[DD-RSH-CAM] alpha-GeSe, Hf on the Ge site (remark: a further charge may be stable): highest stable charge = 2 e, lowest stable charge = 0.00 e
[r²SCAN] an O vacancy with added F near the interface of amorphous Al2O3 on bixbyite In2O3(001), 2.4 Å into the bixbyite In2O3 from interface 1 (remark: one site in one model; shallow levels aren't counted): stable charge across the gap of bixbyite In2O3 = 1 e
[r2SCAN ΔSCF] amorphous InGaZnO4, Ga atom (neighbours O at 1.79, 1.80 and 1.90 Å; H at 1.62 Å; nearest metal Zn at 3.00 Å; 1.62 Å from the defect) at an O vacancy holding two H (charge 0; as two H on metals; the missing O was bonded to 2 Ga and 1 Zn; nearest metals Ga at 1.7 Å, Ga at 1.9 Å, Zn at 2.0 Å, Zn at 3.8 Å and In at 3.9 Å) (remark: not checked against measurements; a learned potential made the glass): core-level Ga 2p binding-energy shift (relative to its element's mean in the defect-free film) = 0.20 eV
[r2SCAN with semicore states] amorphous In-Ga-Zn oxide (In:Ga:Zn = 4:2:3), O atom (bonded to 1 Ga and 2 Zn at 1.85 to 1.93 Å), defect-free, quenched sample 2 (remark: such values missed their lab check; a learned potential made the glass): quadrupole coupling C_Q of ¹⁷O = 5.86 MHz
[HSE06] ZnO, Sb on the Zn site, charge +2, spin 1/2, about C3v symmetry, nucleus: O with 1 Sb at 1.99 Å and 3 Zn at 2.09 Å, 1.99 Å from the atom with the most spin (remark: this charge is never the stable one): principal ¹⁷O hyperfine value (smallest in size) = -94.1 MHz, principal ¹⁷O hyperfine value (middle in size) = -94.1 MHz, principal ¹⁷O hyperfine value (largest in size) = -156 MHz, core-polarization part of the isotropic ¹⁷O hyperfine coupling = 14.4 MHz
[scalar-relativistic CCSD(T)] an isolated pair of neutral K and Nb atoms, lowest electronic state found, head-on collision, by centre-of-mass energy (remark: not checked against measurements): distance of closest approach (at 10 eV) = 1.650 Å, distance of closest approach (at 30 eV) = 1.371 Å, distance of closest approach (at 100 eV) = 1.064 Å, distance of closest approach (at 300 eV) = 0.813 Å, distance of closest approach (at 1000 eV) = 0.562 Å, distance of closest approach (at 3000 eV) = 0.3841 Å
[r2SCAN+rVV10] Ir(111) + 15.7 F/nm² (adsorbed on the bare surface), 0.76 nm² cell (remark: this method missed its lab check on level shifts): work function = 8.90 eV, change in work function from the unmodified surface = 3.25 eV
[PBEsol on r2SCAN+rVV10 geometries] a free-standing (110) film of 7 cation layers cut from tetragonal (P42/nmc) Hf0.5Zr0.5O2, indexed on a 3.6 × 3.6 × 5.2 Å cell, Hf and Zr in alternate planes, bare (remark: not checked against measurements; the film left that phase as it relaxed, and what it became depends on the search): excess energy per surface area (mean of both faces, relative to the crystal) = 1.271 J/m², energy relative to the bulk monoclinic (P21/c) phase = 403.9 meV per cation, magnitude of the difference between its faces' vacuum levels = 0.09 eV